Calculated properties

Mo(110) with adsorbed AlH3(N(CH3)3); detailed balance with unit sticking on RPBE//rev-vdW-DF2 (remark: the same calculation in rev-vdW-DF2 missed its lab check on binding energies; some starts fell apart, so it may be short-lived); log10 k_des(200 °C) in s⁻¹ -9.5; log10 k_des(300 °C) in s⁻¹ -4.9; log10 k_des(400 °C) in s⁻¹ -1.6